First-principles data

HfTi2C2N(110) (I4mm), 4.4 Å film by GGA-PBEsol → electronic DOS in a window of about ±0.2 eV centered on the Fermi energy 0.295 states/eV per atom
YScPd(10-10) (P-62m), 12.2 Å film by r²SCAN → electronic DOS in a window of about ±0.2 eV centered on the Fermi energy 1.181 states/eV per atom